DFT results

VMo5Rh6 (space group Immm) by r²SCAN -> cell volume per atom 14.3 Å3/atom